In2PAs (P-4m2), +6.75% shear, axes [001] and [100] | GFN1-xTB (tight binding) | softest optical mode frequency at q = 0 (negative if unstable) 33.53 cm-1
titanium vanadium oxide Ti3VO6 (R3), uniaxial [11-20] strain of +2.25% | DFT (PBEsol) (remark: doubtful) | density of states N(E) averaged over approximately EF ± 0.2 eV 0.272 states/eV per atom
SnGeSe2 (Pmc21), -0.5% biaxial strain parallel to (001) | rev-vdW-DF2 | maximum first-shell bond length around tin 2.846 angstrom | lattice strain Δd/d0 of the (001) planes 0.212 %
LaFePS (P4/nmm) | DFT (PBE) | calculated electronic band gap 0.00 eV